Computed values

## ordered Sc0.5Ga0.5N(010) slab (Cm), slab thickness = 8.4 Å
HSE06 hybrid DFT results
computed E_gap: 2.69 eV

## Co2Fe3Ni(11-20) slab (P3m1), slab thickness = 6.1 Å
r2SCAN meta-GGA results
remark: not the ground state
work function φ: 4.03 eV

## Ga2NiRhSr (I-4m2), copper substituting for rhodium (Cu_Rh), 1/5 substitution
SOGGA results
DOS near EF (about ±0.4 eV): 0.513 states/eV per atom

## Al2Ba3GeSi (C2/c)
BEEF-vdW results
DOS near EF (about ±0.4 eV): 0.485 states/eV per atom

## CoRuSc2(110) slab (P4/mmm), slab thickness = 4.4 Å
HSE06 hybrid DFT results
remark: doubtful: it includes the strain energy of another functional's geometry
surface energy σ: 1.67 J m⁻²

## S4Se2Sn3, neutral vacancy on the tin sublattice (V_Sn) in a sheet, 36-atom host supercell
optB86b-vdW results
remark: doubtful
E_vac − E_CBM: 5.22 eV

## F6SrTe(010) slab (C2/m), slab thickness = 9.5 Å
DFT-LDA results
E_vac − E_CBM: 3.60 eV

## Ca4HfN8Nb3 (R-3m), neutral carbon interstitial (C_i), 32-atom host supercell
optB88-vdW results
DOS near EF (about ±0.4 eV): 0.239 states/eV per atom